compound; system; functional; remark; result
gaseous AsH(SiH3); name: hydrido(silyl)arsenic; G0W0@ωB97X-D3(BJ)//ωB97X-D3(BJ); not checked against measurements; "ionisation energy of occupied level 1, counted from the highest, degenerate levels grouped 9.2 eV; ionisation energy of occupied level 2, counted from the highest, degenerate levels grouped 9.9 eV; ionisation energy of occupied level 3, counted from the highest, degenerate levels grouped 10.3 eV; ionisation energy of occupied level 4, counted from the highest, degenerate levels grouped 11.9 eV; ionisation energy of occupied level 5, counted from the highest, degenerate levels grouped 12.8 eV; ionisation energy of occupied level 6, counted from the highest, degenerate levels grouped 13.1 eV"
Pd4/Ti(0001); minimum-energy configuration found, non-reacted with the surface; r²SCAN+rVV10; "this method missed its lab check; a larger cell may hold a lower, longer shape; the slab's magnetism may be an artefact"; "binding energy per atom relative to isolated adatoms (positive = bound) 0.23 eV; single-atom removal energy, referenced to an isolated adatom on the surface 0.37 eV; average binding energy per atom of the supported cluster, free-atom reference (positive = bound) 5.22 eV; E_2 + E_2 − EN (adsorbed clusters, N the total number of atoms) 0.44 eV"
aqueous hydrolytic cleavage of the Si–Si bond of SiH3–SiH3 by water, a molecular cluster model of silicon; with 1 more explicit water, in pure H2O, direct path bypassing any adduct; ωB97M-V/SMD//B3LYP-D4; this method missed its lab check; "Gibbs free energy of the reactant complex relative to the separated reactants at 25 °C 19.9 kJ mol⁻¹; Gibbs energy of the transition state relative to the separated reactants (Si-O forming, Si-Si breaking and H transfer, 25 °C) 154.2 kJ mol⁻¹; free energy of the product complex with respect to the isolated reactants at 25 °C -59.0 kJ mol⁻¹"
zinc oxide; Se_{O} center, neutral charge state; r²SCAN + T-matrix; not checked against measurements; frequency of the lowest phonon-scattering resonance, sharp or broad, determined from scattering phase shifts 2.2 THz
amorphous 2:3:1 indium-gallium-zinc oxide; "O atom (bonded to 1 In and 2 Ga; 3.93 Å from the defect) at an O vacancy holding two H (charge 0; as two H on metals; the missing O was bonded to 1 In and 2 Ga; nearest metals Ga at 2.0 Å, In at 2.1 Å, Ga at 2.5 Å, In at 3.0 Å and Ga at 3.4 Å)"; HSE06 on r²SCAN geometries; "such values missed their lab check; a learned potential made the glass"; C_Q(¹⁷O) 5.45 MHz
bare (001) surface of C54-TiSi2; "surface Si atom (bonded to 2 Si and 4 Ti, and to Si of the adsorbate; 0.1 Å above the adsorbate-free surface's top heavy atom) beside reacted SiMe2Cl2 (split into C2H6ClSi (on Si and Ti) and Cl (on Ti)), θ = 0.64 nm⁻²"; PBEsol ΔSCF on r²SCAN+rVV10 geometries; "its lab check passed, but had no case like this; the thin slab distorts; the surface is metastable, as it has a lower form; other products may be lower"; "BE(Si 2p3/2) relative to the Fermi edge with single-line experimental calibration 99.38 eV; Si 2p3/2 CLS relative to the substrate component 0.22 eV"
β-ZrF4(100); reaction Zr* + NMe3(g) → Zr(NMe3)* at a top Zr atom (originally bonded to 6 F), 1.54 nm² cell; rev-vdW-DF2//r²SCAN+rVV10; not checked against measurements; reaction energy ΔE for taking up the ligand -1.52 eV
Si(100)-(2×1), with one F on each dimer atom; etch step CF3(g) → CF3 (on the site's neighbour Si), with none of the surface's bonds parted (the first reaction of CF3• near the Si-Si back bond of (*Si)2(*SiF)SiF), 1.18 nm² cell; r²SCAN+rVV10; -; "ΔE_ZPE, adsorbed reactant to TS -0.01 eV; ΔZPE (separated reactants → TS) 0.01 eV; ZPE correction to the reactant adsorption energy 0.02 eV; zero-point term in the energy of reaction, referenced to the separated reactants 0.03 eV"